| crystal | symmetry | functional | remark | highest zone-center phonon frequency [cm-1] |
|---|---|---|---|---|
| Au₂AgZn₄ | R3̄m | PET-MAD-S 1.6 (machine-learned potential) | without LO-TO splitting | 183 |